First-principles data

Compound & Space group & Case & Functional & Remark & Result \\
\hline
A-type lanthanum oxide & - & interstitial O paired with Y on the La site, q = 0, O site (6 × La, 2.73 Å) & r²SCAN & - & net Bader charge of one oxygen atom located 1.2 Å from the centre of the defect -0.77 e; net Bader charge of one oxygen atom located 2.1 Å from the centre of the defect -1.36 e; O QTAIM charge (single atom, 2.4 Å from the defect centre, lower-valued of 2 site types there) -1.39 e; q_Bader(O) for one atom 2.4 Å from the defect center (higher of 2 distinct values at this distance) -0.77 e; net Bader charge of one oxygen atom located 2.7 Å from the centre of the defect -1.45 e; net Bader charge of one oxygen atom located 3.1 Å from the centre of the defect -1.38 e \\
hydroxylated monoclinic HfO2(-111), with 2.3 terminal OH and 2.3 bridging OH per nm² & - & surface O atom (bonded to 2 Hf, and to Zr of the adsorbate; 0.7 Å below the adsorbate-free surface's top heavy atom) beside the adsorbed product of the step O-H* + O-Zr(C5H5)(NMe2)2* → (O)2Zr(C5H5)(NMe2)* + HNMe2 (earlier: ZrCp(NMe2)3 binds at O-H and loses NMe2 as HNMe2), coverage 0.76 per nm² & r²SCAN on r²SCAN+rVV10 geometries & the product may have lower forms & ground-state Bader charge of O -1.28 e; O Bader charge (core-hole state, incl. hole charge) -0.79 e \\
pristine α-Al₂O₃(0001) & - & surface O atom (bonded to 3 Al, and to Nb of the adsorbate; level with the adsorbate-free surface's top heavy atom; one of 3 alike) beside intact adsorbed NbCl5, surface coverage 0.73 nm⁻² & r²SCAN on r²SCAN+rVV10 geometries & at best metastable, as a reacted form is lower & ground-state Bader charge of O -1.53 e; O Bader charge (core-hole state, incl. hole charge) -0.93 e; range of initial-state O 1s core-level shifts among like atoms (max − min) 0.55 eV \\
monoclinic zirconia & P2₁/c & Si on the Zr site paired with Ge on the Zr site, charge -2, atom: O with 1 Si at 1.62 Å and 1 Zr at 2.23 Å, 1.6 Å from the defect & r²SCAN & - & ground-state Bader charge of O -1.50 e; change in O Bader charge relative to the perfect crystal -0.20 e \\